Pb3ZnSe3Te (space group R3m), on the lattice of Pb3CdSe3Te / hybrid DFT (HSE06) / computed E_g^dir: 0.967 eV
AlLiSe2O8 (space group C2/m) / DFT-PBEsol / computed E_g^dir: 3.190 eV